First-principles data

[r2SCAN+rVV10] PdTl (Pm3̄m), (110) face: E_surf = 0.84 J/m2
[PBE] CsCl-type LaZn (Pm3̄m), (210) face: E_surf = 0.93 J/m2
[r2SCAN] K2BeO2 (P21/c), (100) surface: E_surf = 0.35 J/m2
[r2SCAN] PaRu₃B (Pm3̄m), (100) face: E_surf = 2.65 J/m2
[r2SCAN+rVV10] ScSiCl (P4/nmm), (001) surface: E_surf = 0.20 J/m2
[r2SCAN+rVV10] MgIBr (P3̄m1), (101̄3) face: E_surf = 0.23 J/m2
[r2SCAN] NiPtSi (Pnma), (101) face, no spin: E_surf = 1.71 J/m2
[r2SCAN+rVV10] LiBa2I5 (I4/mcm), (001) surface: E_surf = 0.21 J/m2
[r2SCAN] CePa₄ (P4/nmm), (001) face: E_surf = 1.05 J/m2
[PBE] B19 WIr (Pmma), (100) face: E_surf = 2.65 J/m2
[r2SCAN] Na₃ScF₆ (Fm3̄m), (111) face: E_surf = 0.03 J/m2
[PBE] BaYPb (I4/mmm), (001) surface: E_surf = 0.25 J/m2
[r2SCAN] LaPt3 (Pm-3m), (221) surface, another cut: E_surf = 1.40 J/m2
[r2SCAN] CuZnS₂ (P4̄m2), (001) face: E_surf = 0.64 J/m2
[r2SCAN+rVV10] Pd₃TlH (Pm3̄m), (111) face: E_surf = 1.35 J/m2
[PBE] KW₄P₅ (P6₃/mmc), (0001) face: E_surf = 0.38 J/m2